First-principles data

Calculations on cyclo[CCCCHCHCH]/Al₃Ti(110) adsorption system (Al-terminated surface) with rev-vdW-DF2 yield a shortest C–Ti bond length between adsorbate and surface of 2.03 Å, a shortest C–Al bond length between adsorbate and surface of 2.08 Å, a maximum C-C bond length within the adsorbate of 1.47 Å and an internal C-H bond length of the adsorbate of 1.09 Å.